Calculated properties

Within PBEsol on rescaled r²SCAN geometries, a free-standing 2.99 nm thick (0001) film of Cu2Al3 (P-3m1) (30 atomic layers, both faces Al-terminated and cut 0.95 Å above the next Cu layer, 300 K, current along [11-20]) (remark: not checked against measurements; run without spin, though it may be magnetic) is found to have a conductance per unit width in the ballistic limit (Fermi energy shifted by -0.2 eV) of 21.4 G₀/nm, a conductance per unit width in the ballistic limit (Fermi energy shifted by -0.1 eV) of 22.2 G₀/nm, a conductance per unit width in the ballistic limit (Fermi energy shifted by +0.1 eV) of 20.9 G₀/nm and a conductance per unit width in the ballistic limit (Fermi energy shifted by +0.2 eV) of 20.0 G₀/nm. The reaction Ga(CH3)2* + H* → GaCH3* + CH4(g) (elimination from an adsorbed fragment; the group's CH3 leaves with the other site's H, and its Ga atom bonds to that site) at neighbouring atoms of two dimers in one row (Si-Ga(CH3)2 and Si-H) on otherwise hydrogen-terminated Si(001)-2×1 surface (2.36 nm² cell) was studied in HSE06-D3(BJ)//r²SCAN+rVV10 (remark: its k-points omit Γ, so the gap may be too wide), where its E_LUMO − E_vac of the slab after reaction, with any gaseous byproduct removed equals -3.11 eV. An O atom (neighbours Zn at 1.94 Å (which has 4 O), In at 2.05 Å (3 O), In at 2.14 Å (5 O); 4.84 Å from the defect) at an O vacancy holding one H (charge 0; as H on metal; the missing O was bonded to 2 In and 2 Zn; nearest metals Zn at 1.8 Å, Zn at 2.1 Å, In at 2.5 Å, In at 2.8 Å and In at 3.1 Å) in amorphous In-Zn oxide (In:Zn = 2:1) was studied in HSE06 on r²SCAN geometries (remark: a learned potential made the glass; it may ionize in a larger cell; this form is never the stable one in HSE06), where its integrated s spin density within the atom's PAW sphere equals 0.008 electrons and its p-electron spin moment of the atom within its PAW sphere equals 0.060 electrons. Ca on La's site next to a vacancy of O in rhombohedral LaAlO3 (R-3c) (in its lowest form at each charge) was studied in DFT (r2SCAN) (remark: rough, as the host's stress is far from linear; not checked against measurements), where its relaxation volume of the defect with charge +1, electron chemical potential at the VBM equals -2.9 Å3, its relaxation volume in charge state +1 with the Fermi level at the conduction band minimum equals -3.8 Å3, its biaxial strain coefficient of the formation energy ((001) plane, tensile strain positive) in charge state +1, Fermi energy at the valence-band maximum equals 55 meV/%, its dE_f/dε for uniaxial stress ∥ [100] (ε > 0 in tension, q = +1, E_F = E_VBM, min. over orientations) equals -14 meV/% and its formation energy change per unit tensile strain under [100] uniaxial stress, highest value over orientations, q = +1, E_F at the valence band maximum equals 26 meV/%. The Ti(Hf)–S(O) pair in monoclinic HfO2 (P21/c) (charge -1, spin 1/2, on the O site with 3 Hf at a mean 2.08 Å, about C1 symmetry, nucleus: Hf with 7 O at 2.04 to 2.25 Å, 3.24 Å from the atom with the most spin) was studied in PBEsol on HSE06 geometries (remark: hardly checked against measurements for such a metal; the isotropic part lacks core polarization), where its ¹⁷⁷Hf Fermi contact hyperfine interaction equals 9.77 MHz and its dipolar ¹⁷⁷Hf hyperfine coupling constant T (A∥ = a_iso + 2T) equals -0.37 MHz. Within RPBE//rev-vdW-DF2, the surface step Al(CH3)2Cl(ads) → Al(CH3)Cl(ads) + CH3(ads) on Al/Rh-terminated RhAl(110) with a preadsorbed Cl coverage of 5.9 nm⁻² (1.01 nm² cell) (remark: the layer rearranges into a higher form than its reference, and a lower one may exist; an adsorbed state may be short-lived; the barrier may be too high, as the path starts above the reactants' lowest state; the reactant is unbound in this method, so this means little) is found to have a forward activation barrier from the adsorbed reactant of 0.31 eV. Within optB88-vdW//rev-vdW-DF2, Ni(PF3)3* on Al-terminated NiAl(100) (remark: the same calculation in rev-vdW-DF2 missed its lab check; some starts fell apart, so it may be short-lived) is found to have a formation energy ΔE_f with respect to solid nickel and gaseous HF, PH3 and H2 of -7.89 eV. Within r²SCAN with HSE06 band edges, Ce on B's site in BN (F-43m) (in the growth that favours it most, with chemical potentials relative to the elements of -2.07 eV for Ce and -1.16 eV for B) (remark: not converged with the cell's size; the defect may not keep this charge in a larger cell; not checked against measurements) is found to have a formation energy at the VBM for charge state -1 of 20.76 eV. A Zn atom (bonded to 4 O; 3.65 Å from the defect) at interstitial H (charge -1; as a hydroxyl; nearest metals Zn at 2.5 Å, Zn at 2.5 Å, In at 2.7 Å, In at 2.9 Å and Zn at 3.0 Å) in amorphous indium zinc oxide with an atomic In:Zn ratio of 1:2 was studied in LAK on r²SCAN geometries (remark: such values missed their lab check; a learned potential made the glass; it may ionize in a larger cell; metals trap two of the electrons, and in HSE06 such forms are almost never as stable as charge +1; includes a lasting rearrangement of the glass), where its ⁶⁷Zn quadrupole coupling constant (C_Q) equals 11.0 MHz. Within DFT (r2SCAN), brittle cleavage along a (111) sheet of Y solutes occupying Ir lattice sites in cubic Ir (Fm-3m) (3.91 Y per nm² or 1 per 4 primitive cells of the plane, neutral cell, cut between atomic planes 2.22 Å apart, with Y on the relaxed surface after cleaving) is found to have a WF (of the face with Y) of 3.25 eV. An O atom (bonded to 1 In, 1 Ga and 1 Zn; 2.84 Å from the defect) at interstitial H (charge -1; as H on metal; nearest metals Ga at 1.7 Å, In at 2.1 Å, Zn at 3.5 Å, Ga at 3.6 Å and Ga at 3.8 Å) in In-Ga-Zn oxide (amorphous, 1:2:1 metal atomic ratio) was studied in DFT (r2SCAN) (remark: such values missed their lab check; a learned potential made the glass; usually not the lowest form at this charge; includes a lasting rearrangement of the glass), where its ¹⁷O quadrupole coupling C_Q (eQV_zz/h) equals 4.48 MHz and its EFG asymmetry parameter η equals 0.83. An O atom (bonded to 3 Ga at 1.86 to 2.21 Å) in amorphous gallium zinc oxide with an atomic Ga:Zn ratio of 2:1 (defect-free, quenched sample 4) was studied in r²SCAN with semicore states (remark: such values missed their lab check; a learned potential made the glass), where its ¹⁷O quadrupole coupling C_Q (eQV_zz/h) equals 6.58 MHz. Within PBEsol on r²SCAN geometries, the Ir(Ti) defect in hexagonal Ti (P63/mmc) (remark: not checked against measurements) is found to have a dissolution energy of Ir, referenced to bulk Ir of -1.17 eV. Within HSE06-D3(BJ)//r²SCAN+rVV10 with a ωB97M-V cluster correction, the etch step (*Si)GeF3 + *Ge-F → *Si + *Ge + GeF4(g) (GeF4 leaving, with a neighbour's F; once the site has reacted with 2 F2) on (2×1)-reconstructed Si0.5Ge0.5(100) surface with each dimer atom terminated by one fluorine atom (at the Ge that starts bonded to F at 1.70, F at 1.76, F at 1.76, F at 2.27 and Si at 2.37 Å, whose 2.37 Å bond breaks, 1.22 nm² cell) (remark: not checked against measurements; may include the relief of strain in an etched pit; one random arrangement of the alloy) is found to have a reaction energy to the adsorbed final state, before desorption of 1.41 eV. The reaction O(surface) + Cl2(g) → 2 Cl(surface) + 1/2 O2(g) on initially bare α-Al2O3(1-102), after replacing 4.1 O per nm² by 2 Cl each (1.22 nm² cell) was studied in RPBE//r²SCAN+rVV10 (remark: not checked against measurements; a rebuilt layer, which a real surface needn't reach), where its mean energy of reaction for building up this coverage from zero equals -0.25 eV. Within hybrid DFT (HSE06), oxygen interstitial defect in a-In-Zn-O, In/Zn = 1/5 (at a site where it rests at charge 0 as a peroxide ion, with O bonded to In at 2.16 Å, In at 2.21 Å, and O bonded to Zn at 1.97 Å, Zn at 2.00 Å) (remark: a learned potential made the glass; not checked against measurements, and a related check on crystals missed; the RPA puts such levels lower in energy; one site in one model; includes a lasting rearrangement of the glass) is found to have a trap depth E_c − E_t (0/2-) of 0.90 eV. Within HSE06 ΔSCF on r²SCAN+rVV10 geometries, a surface O atom (bonded to H and Ga, and to Zn of the adsorbate; level with the adsorbate-free surface's top heavy atom; one of 2 alike) beside the adsorbed product of the step O-ZnEt* + H2O → O-Zn(OH)* + C2H6 (earlier: ZnEt2 binds at O-H and loses Et as C2H6) on hydroxylated β-Ga2O3(010) (5.8 terminal OH/nm², 5.8 bridging OH/nm²) (coverage 0.73 per nm²) (remark: its lab check passed, but had no case like this; the product may have lower forms) is found to have a BE(O 1s) relative to E_vac of the surface prior to adsorption (single-line experimental calibration) of 537.28 eV and an O 1s CLS relative to the substrate component of 1.53 eV. Within DFT (r2SCAN), sulfur at the coincidence-lattice interface between the (111) face of Cu and the (110) face of W (one solute atom per 1.11 nm², matched at 10:8 surface cells, rotated by 5.3°, W strained by -0.3% and -2.3%) (remark: not checked against measurements; an idealized interface, with no sites tried inside the W; the conductor would break within itself first) is found to have a free-surface segregation energy E_seg (substitutional site in bulk Cu → W fracture surface, negative if bound) of -3.95 eV. A Ga atom (bonded to 4 O; 3.81 Å from the defect) at an O vacancy (charge 0; the missing O was bonded to 2 In, 1 Ga and 1 Zn; nearest metals Zn at 1.5 Å, Ga at 1.7 Å, In at 2.2 Å, In at 2.7 Å and In at 3.2 Å) in amorphous In-Ga-Zn oxide (In:Ga:Zn = 3:2:1) was studied in DFT (r2SCAN) (remark: such values missed their lab check; a learned potential made the glass; the sign means little, as η is near 1), where its C_Q(⁷¹Ga) equals -16.8 MHz and its EFG asymmetry parameter η equals 0.98. Within RPBE//rev-vdW-DF2, the decomposition of *CC(O)O to *CO2 and *C on O-modified Ru(10-15) (O adatom coverage 14.8 nm⁻²) (1.35 nm² cell) (remark: not checked against measurements; the layer rearranges into a higher form than its reference, and a lower one may exist; the surface itself rearranges; the search may have missed a lower arrangement of the layer) is found to have a surface reaction energy ΔE, each adsorbate in its own cell of -1.65 eV. an isolated Au adatom on Cu(110) under 1.5% biaxial compressive strain was studied in r²SCAN+rVV10 (remark: not checked against measurements), where its ΔE_hop, easy direction equals 0.420 eV, its hopping diffusion barrier along the second easiest direction equals 1.058 eV and its surface exchange barrier equals 0.309 eV. Within DFT (r2SCAN), an O atom (bonded to 3 In and 1 Zn; 3.64 Å from the defect) at an O vacancy holding one H (charge +1; as H on metal; the missing O was bonded to 3 In; nearest metals In at 2.0 Å, In at 2.3 Å, In at 2.3 Å, Zn at 3.0 Å and In at 3.4 Å) in amorphous indium zinc oxide with an atomic In:Zn ratio of 5:1 (remark: such values missed their lab check; a learned potential made the glass) is found to have a ¹⁷O quadrupole coupling C_Q (eQV_zz/h) of 2.45 MHz and an EFG asymmetry parameter η of 0.78. the Hf(CH3O)Cl3 + CH3OH → Hf(CH3O)2Cl2 + HCl TS (protolysis, gas phase) (singlet path) was studied in ωB97X-D3(BJ), where its d(Hf–Cl) of the breaking bond equals 2.86 Å, its Hf-Cl Mayer bond order (breaking bond) equals 0.32, its d(H–O) of the breaking bond equals 1.51 Å, its H-O Mayer bond order (breaking bond) equals 0.15, its Hf-O distance (forming bond) equals 2.00 Å and its Mayer bond order of the forming Hf-O bond equals 0.82. Within r²SCAN+rVV10, single Sc atom on free-standing ML 1T-PtS2 with a top-bottom S vacancy pair at the shortest possible separation (at its deepest site) (remark: a lower state that displaces an atom of the sheet isn't counted) is found to have a vertical distance from the sheet midplane of 1.42 Å, a Bader effective charge of Sc, positive for electron loss of 1.76 e, a Hirshfeld spin moment of Sc of 0.00 Bohr magnetons, a spin moment of the whole cell (N↑ − N↓) of 1 Bohr magnetons, a minimum Sc–Pt separation of 2.35 Å and a minimum Sc–S separation of 2.49 Å.